Computed values

We ran GGA-PBEsol on gamma2′-AuCd (r2SCAN structure, axes b < a < c) and found that its G/A (ballistic) across (001) is 0.773 ×10¹⁵ S/m², its G/A (ballistic) across (100) is 0.812 ×10¹⁵ S/m², its G/A (ballistic) across (010) is 0.815 ×10¹⁵ S/m², its G/A (ballistic) across (110) is 0.811 ×10¹⁵ S/m², its G/A (ballistic) across (101) is 0.811 ×10¹⁵ S/m² and its G/A (ballistic) across (011) is 0.789 ×10¹⁵ S/m².
When Li2BaMg2Si2 (R-3m) (r2SCAN structure) is calculated with r2SCAN + spin-orbit coupling (remark: its Fermi surface is small, so slight doping could change this greatly; it has a gap, or nearly one, in some functional, so may be no metal), the G/A (ballistic) across (0001) is 0.0253 ×10¹⁵ S/m², the G/A (ballistic) across (10-10) is 0.0266 ×10¹⁵ S/m², the G/A (ballistic) across (11-20) is 0.0266 ×10¹⁵ S/m² and the G/A (ballistic) across (10-11) is 0.0265 ×10¹⁵ S/m².
When ScPdGe (P-62m, #189) (r2SCAN structure) is calculated with HSE, the G/A (ballistic) across (0001) is 0.599 ×10¹⁵ S/m², the G/A (ballistic) across (10-10) is 0.427 ×10¹⁵ S/m², the G/A (ballistic) across (11-20) is 0.428 ×10¹⁵ S/m² and the G/A (ballistic) across (10-11) is 0.594 ×10¹⁵ S/m².
We ran r2SCAN + spin-orbit coupling on lutetium nickel borocarbide (I4/mmm, #139) (r2SCAN structure) and found that its G/A (ballistic) across (001) is 0.687 ×10¹⁵ S/m², its G/A (ballistic) across (100) is 0.727 ×10¹⁵ S/m², its G/A (ballistic) across (110) is 0.793 ×10¹⁵ S/m², its G/A (ballistic) across (101) is 0.737 ×10¹⁵ S/m² and its G/A (ballistic) across (111) is 0.786 ×10¹⁵ S/m².
When LuIrSn (P-62m) (r2SCAN structure) is calculated with GGA-PBEsol, the G/A (ballistic) across (0001) is 0.610 ×10¹⁵ S/m², the G/A (ballistic) across (10-10) is 0.315 ×10¹⁵ S/m², the G/A (ballistic) across (11-20) is 0.316 ×10¹⁵ S/m² and the G/A (ballistic) across (10-11) is 0.556 ×10¹⁵ S/m².
When half-Heusler MgPdSb (F-43m) is calculated with HSE (remark: not checked against measurements), the G/A (ballistic) across (001) is 0.652 ×10¹⁵ S/m², the G/A (ballistic) across (110) is 0.641 ×10¹⁵ S/m², the G/A (ballistic) across (111) is 0.674 ×10¹⁵ S/m² and the ballistic conductance per area, mean over all planes is 0.657 ×10¹⁵ S/m².
When Cu3Ti-type Cu3Sn (with the a axis shorter than b) is calculated with r²SCAN (remark: not checked against measurements), the G/A (ballistic) across (111) is 0.780 ×10¹⁵ S/m² and the ballistic conductance per area, mean over all planes is 0.773 ×10¹⁵ S/m².
We ran GGA-PBEsol on LiLaGe2 (Pnma, #62) (r2SCAN structure, axes b < a < c) and found that its G/A (ballistic) across (111) is 0.236 ×10¹⁵ S/m².